DFT results

formula  symmetry  case  functional  result
Ba3 Ca1 O9 Ru2  P3̄m1  -  LAK  density of states within about 0.4 eV of the Fermi level 0.614 states/eV per atom
Nb1 Ni17  P6̄m2  far pair  LDA  density of states within about 0.4 eV of the Fermi level 1.626 states/eV per atom; spin polarisation near the Fermi level -37.73 %; net spin moment of the cell 12.05 μB; largest spin moment on one atom 0.541 μB
A15 triniobium aluminide  -  Pb-for-Nb substitution, 1 in 24  AM05  density of states within about 0.4 eV of the Fermi level 1.030 states/eV per atom
Ag1 Co2 Cu2  R3̄m  Li-for-Ag substitution, 1 in 7  r²SCAN+rVV10  density of states within about 0.4 eV of the Fermi level 0.529 states/eV per atom; spin polarisation near the Fermi level -50.57 %; net spin moment of the cell 25.25 μB; largest spin moment on one atom 1.931 μB